We ran harmonic transition-state theory on rev-vdW-DF2 on CH2CHCCH* → CH2CHCC* + H* on Ru(10-15) (remark: this method missed its lab check on barriers) and found that its decadic logarithm of the forward rate coefficient in s⁻¹ at 200 °C is 11.6, its decadic logarithm of the forward rate coefficient in s⁻¹ at 300 °C is 11.9, its decadic logarithm of the forward rate coefficient in s⁻¹ at 400 °C is 12.1, its log10 of the reverse rate constant in s⁻¹ at 300 °C, per site at unit coverages is 7.0 and its base-10 logarithm of the reactive sticking coefficient at 300 °C is 0.0.